With SCAN, we obtain for Si₈Ge₃C₃Sn₂ (Pm) (remark: doubtful: it includes the strain energy of another functional's geometry) a formation energy of 0.38 eV/atom.
With TM, we obtain for Na₂LiNb₃Rh₃In₃ (Imm2) (remark: doubtful: it includes the strain energy of another functional's geometry) a formation energy of -0.14 eV/atom.
Calculations on Cu₂PSe₄ (I-42m) with SevenNet-l3i5 (machine-learned potential) yield a formation energy of -0.13 eV/atom.
Calculations on PdAuSn₄ (P4/mmm) with vdW-DF yield a formation energy of -0.12 eV/atom.
With DFT-PBEsol, we obtain for SrCa₅O₆ (C2/m) a formation energy of -2.99 eV/atom.
With rev-vdW-DF2, we obtain for TaSn2S3Se3 (P3m1) (remark: doubtful: it includes the strain energy of another functional's geometry) a formation energy of -0.57 eV/atom.
Calculations on Nb₈Ru (I4/mmm) with PET-OMat-S (machine-learned potential) yield a formation energy of -0.11 eV/atom.
Calculations on BaVAsO₆ (P312) with DFT-HSE06 yield a formation energy of -2.18 eV/atom.
With DFT-HSE06, we obtain for Pb4SnS3Se2 (Imm2) a formation energy of -0.53 eV/atom.
With PET-MAD-S 1.6 (machine-learned potential), we obtain for NaLi₃Cu₂As₂ (Pm) a formation energy of -0.52 eV/atom.
Calculations on Ga4Al3P3As4 (R3m) with r2SCAN+rVV10 yield a formation energy of -0.54 eV/atom.
Calculations on Cd₃Y₃Au₂Ag (P-62m) with DFT (LDA) (remark: doubtful: it includes the strain energy of another functional's geometry) yield a formation energy of -0.62 eV/atom.
Calculations on CaFeNiSi₂ (I-4m2) with DFT-PBEsol yield a formation energy of -0.62 eV/atom.
With MACE-MPA-0 (machine-learned potential), we obtain for LaIn₆ (P4/nbm) a formation energy of -0.22 eV/atom.
Calculations on Fe2Co2Ni3Au5 (Cm) with AM05 (remark: doubtful: it includes the strain energy of another functional's geometry) yield a formation energy of 0.19 eV/atom.
Calculations on CsRbAs3 (Fmmm) with DFT-PBEsol yield a formation energy of -0.40 eV/atom.